[r²SCAN+rVV10] 12-formula-unit anatase TiO₂ cell containing 1 Mg_Ti and 1 oxygen vacancy (V_O), stress-free P1 structure, lowest-energy arrangement identified, parent anatase axes, a ≤ b (remark: not checked against measurements): lattice constant a = 3.740 Å, lattice parameter b = 3.820 Å, lattice parameter c = 9.741 Å, cell volume per formula unit = 34.80 Å3, maximum lattice angle deviation from 90° = 0.4 deg
[r²SCAN+rVV10] pseudomorphic cobalt on gold (110) (remark: this method missed its lab check on wetting; two layers have merged into one denser, buckled layer; the reference is hcp Co, though this method puts fcc lower): energy change per atom on transferring metal from its unstrained bulk to monolayer 3 = -0.12 eV, energy to add 2 monolayers together from the unstrained bulk metal, per cell with one atom in each = 1.64 eV
[ωB97M-V//ωB97X-D3(BJ)] dissociation of gaseous In(OAc)₂⁻ into In(OAc)⁻ and OAc (remark: not checked against measurements): D(0 K) = 4.60 eV
[r²SCAN ΔSCF] beta-Ga2O3 [C2/m], In on Ga's site next to interstitial Ga, charge +1, on the Ga site with 6 O at 1.94 to 2.07 Å, atom: Ga with 4 O at 1.86 to 2.13 Å and 1 Ga at 2.26 Å, part of the defect (remark: such values missed their lab check, which had only other elements): Ga 2p BE shift referenced to the mean over Ga sites in the pristine host = -0.30 eV, initial-state contribution to the Ga 2p core-level shift relative to the average over Ga sites in the perfect crystal = 0.34 eV, core-hole screening component of the Ga 2p XPS chemical shift with respect to the mean over gallium sites in the defect-free crystal = -0.64 eV
[r²SCAN+rVV10] tetragonal (P42/nmc) ZrO2 with Cr on 12.5% of the cation sites and compensating vacancies on 3.12% of the O sites, stress-free, one quasi-random Zr28Cr4O62 cell (remark: not checked against measurements; the tetragonal cell is distorted, and is tetragonal only on average): average ion-clamped dielectric constant ε_∞ = 5.17
[r2SCAN] interfacial Si in the Ru(0001)/Ti-TiN(111) coincidence interface (Ti-terminated TiN), Γ = 1/1.01 atoms/nm², 16:13 interface supercell, twisted by 13.9°, TiN lattice strained 0.3% and 0.3% (remark: this method missed its lab check; an idealized interface, with no sites tried inside the TiN; the conductor would break within itself first): Rice-Wang change in cleavage work per impurity atom (negative when embrittling), impurity left on the TiN side of the cleaved interface = 0.68 eV, change in ideal work of separation per unit area on solute segregation, solute remaining on the TiN surface = 0.11 J/m^2
[r²SCAN+rVV10] Pca2₁ ZrO₂ with 6.25% Ga on cation sites, compensated by vacancies on 1.56% of O sites, (111) film, -1% biaxial strain, one Zr₃₀Ga₂O₆₃ SQS (remark: not checked against measurements; the polar phase is strongly distorted): mean static dielectric constant at fixed strain = 32.1, ε_zz^S (static, z along the film normal) = 31.3, average ion-clamped dielectric constant ε_∞ = 4.97, ε_11^S (static, a = long axis) = 20.5, low-frequency dielectric constant along [010], clamped cell = 30.7, polar-axis (c) static dielectric constant, strain-clamped = 45.0
[PBE0-D3(BJ)//ωB97X-D3(BJ)] formation of the SiCl₃⁺/SnCl₃⁻ ion pair in electron collisions with free Sn(SiCl₃)Cl₃ molecules (remark: not checked against measurements): minimum energy thermochemically required for the reaction at 0 K = 6.48 eV